Simulation summary

Formula; Symmetry; Case; Functional; Total (electronic + ionic) dielectric constant passed to AMSET; Effective polar optical phonon energy [meV]
Ba5Ce4ZrO15; C2/m; -; phonons at Γ and the response to a field (r2SCAN); 33.5; 57
BaBi2O6; P-31m; -; phonons at Γ and the response to a field (r2SCAN+rVV10); 11.3; 40
Sc4C3; I-43d; temperature: 900, bands: hse06, carriers: electrons, doping: 19; phonons at Γ and the response to a field (r2SCAN+rVV10); 51.1; 57
chalcopyrite BeSiAs2; I-42d; -; phonons at Γ and the response to a field (r2SCAN); 10.6; 52
HgCd2S3; Cmc21; temperature: 300, bands: hse06, carriers: holes, doping: 19; phonons at Γ and the response to a field (r2SCAN+rVV10); 11.4; 28
chalcopyrite lithium indium telluride; -; -; phonons at Γ and the response to a field (r2SCAN); 9.1; 22
BaAgTeF; P4/nmm; -; phonons at Γ and the response to a field (r2SCAN+rVV10); 12.5; 24
BeCdSn2P4; I-4; -; phonons at Γ and the response to a field (r2SCAN+rVV10); 12.6; 39
MgSnAsP; Cc; temperature: 600, bands: hse06, carriers: electrons, doping: 19; phonons at Γ and the response to a field (r2SCAN+rVV10); 11.3; 37
LiCuO; I4/mmm; -; phonons at Γ and the response to a field (r2SCAN); 7.9; 66
CaIn2P2; P63/mmc; temperature: 600, carriers: electrons, doping: 19; phonons at Γ and the response to a field (r2SCAN+rVV10); 16.6; 40
Mg5SeS4; I4/mmm; -; phonons at Γ and the response to a field (r2SCAN+rVV10); 15.1; 47